Calculated properties

cubic ordered Mg0.5Zn0.5Lu (Fm-3m, #225) by DFT-PBEsol -> N(E) within ~0.2 eV of E_F 0.909 states/eV per atom, Fermi velocity averaged over the Fermi surface 3.106 10⁵ m/s, G_H 31.49 GPa, modulus of elasticity (Hill average) 79.98 GPa, elastic stiffness constant C11 77.86 GPa, elastic stiffness constant C12 47.89 GPa
cubic Zr3Rh (Pm-3n, #223) by TM -> N(E) within ~0.2 eV of E_F 1.306 states/eV per atom
trigonal Nb2W3Ta4 (P-3m1, #164) by DFT (LDA) -> N(E) within ~0.2 eV of E_F 0.944 states/eV per atom
orthorhombic Ti5Cu (Cmmm, #65) by r2SCAN+rVV10 -> N(E) within ~0.2 eV of E_F 1.384 states/eV per atom
tetragonal YTi2Ga4 (I4/mmm, #139) by DFT-r2SCAN (remark: doubtful: the average over energy may be far from the value at the Fermi level itself, and can even change the other way) -> N(E) within ~0.2 eV of E_F 0.706 states/eV per atom
fluorite-type nickel disilicide, [110] axis strained uniaxially by +2% by DFT-HSE06 -> N(E) within ~0.2 eV of E_F 0.238 states/eV per atom, Fermi velocity averaged over the Fermi surface 7.408 10⁵ m/s, total energy per atom referenced to zero strain 1.011 meV atom⁻¹, stress along the uniaxial loading direction (positive for tension) 1.688 GPa
orthorhombic TaAl (Cmmm, #65) by MS1 -> N(E) within ~0.2 eV of E_F 0.348 states/eV per atom, Fermi velocity averaged over the Fermi surface 5.869 10⁵ m/s
orthorhombic HfIrPtNi (Pmmm, #47), at the lattice parameters of TiIrPtNi by DFT-HSE06 -> N(E) within ~0.2 eV of E_F 0.176 states/eV per atom, degree of spin polarisation around E_F -50.37 %, largest atomic spin magnetic moment 0.740 μ_B
Nb2W3Mo4 (P-3m1), +1% biaxial strain in the (0001) plane, other dimensions held by r2SCAN+SOC -> N(E) within ~0.2 eV of E_F 0.428 states/eV per atom
HfSnS2Te2 (P3m1), +3% uniaxial strain along [11-20] by rVV10 -> N(E) within ~0.2 eV of E_F 0.291 states/eV per atom, stress along the uniaxial loading direction (positive for tension) 1.494 GPa
cubic NbCo4Al (F-43m, #216) by PBEsol+SOC -> N(E) within ~0.2 eV of E_F 1.223 states/eV per atom
tetragonal RuNiCuAl2 (I4mm, #107), [110] axis strained uniaxially by +1.2% by DFT-HSE06 -> N(E) within ~0.2 eV of E_F 0.282 states/eV per atom
trigonal Ta2Si3C5 (P3m1, #156) by DFT-PBEsol -> N(E) within ~0.2 eV of E_F 0.308 states/eV per atom, G_H 107.8 GPa, modulus of elasticity (Hill average) 276.2 GPa, elastic stiffness constant C11 408.5 GPa, elastic stiffness constant C12 119.5 GPa, elastic stiffness constant C13 110.8 GPa
HfNbC2 (R3m) by DFT-PBEsol -> N(E) within ~0.2 eV of E_F 0.502 states/eV per atom, Fermi velocity averaged over the Fermi surface 3.080 10⁵ m/s, G_H 135.7 GPa, modulus of elasticity (Hill average) 348.0 GPa, elastic stiffness constant C11 473.3 GPa, elastic stiffness constant C12 146.0 GPa
GeSi3 (R-3) by vdW-DF-C09 -> N(E) within ~0.2 eV of E_F 0.100 states/eV per atom
orthorhombic V6Pd2CuAu (Amm2, #38), [001] axis strained uniaxially by -2% by DFT-PBEsol -> N(E) within ~0.2 eV of E_F 0.857 states/eV per atom, total energy per atom referenced to zero strain 1.210 meV atom⁻¹, stress along the uniaxial loading direction (positive for tension) -1.731 GPa
orthorhombic ordered Ti0.5Hf0.5 (Pmma, #51) by MS1 -> N(E) within ~0.2 eV of E_F 0.920 states/eV per atom, Fermi velocity averaged over the Fermi surface 3.086 10⁵ m/s
cubic Pd2AuSn (Fm-3m, #225) by v2-sregTM -> N(E) within ~0.2 eV of E_F 0.386 states/eV per atom, Fermi velocity averaged over the Fermi surface 9.483 10⁵ m/s
orthorhombic Ga4PNSb2 (Pmm2, #25) by DFT-r2SCAN -> N(E) within ~0.2 eV of E_F 0.117 states/eV per atom
Fe3Ni3Sb2As (P-6) by optB88-vdW (remark: not the ground state) -> N(E) within ~0.2 eV of E_F 0.832 states/eV per atom, degree of spin polarisation around E_F -38.00 %, largest atomic spin magnetic moment 2.381 μ_B
tetragonal ZrCoNiSi2 (I-4m2, #119), +2% axial strain along [001] at fixed cross-section by AM05 -> N(E) within ~0.2 eV of E_F 0.795 states/eV per atom, largest atomic spin magnetic moment 0.000 μ_B, total energy per atom referenced to zero strain 4.834 meV atom⁻¹, stress along the uniaxial loading direction (positive for tension) 5.928 GPa
tetragonal NiInSn (I4/mmm, #139) by DFT-PBEsol -> N(E) within ~0.2 eV of E_F 0.397 states/eV per atom, G_H 41.26 GPa, modulus of elasticity (Hill average) 107.0 GPa, elastic stiffness constant C11 140.8 GPa, elastic stiffness constant C12 59.31 GPa, elastic stiffness constant C13 49.66 GPa
C11b Cr2Al (I4/mmm, #139), [100] axis strained uniaxially by +1% by DFT (LDA) -> N(E) within ~0.2 eV of E_F 0.831 states/eV per atom, Fermi velocity averaged over the Fermi surface 2.779 10⁵ m/s, total energy per atom referenced to zero strain 1.141 meV atom⁻¹, stress along the uniaxial loading direction (positive for tension) 3.079 GPa
hexagonal Ti6RuTe2 (P-62m, #189) by DFT-r2SCAN -> N(E) within ~0.2 eV of E_F 0.942 states/eV per atom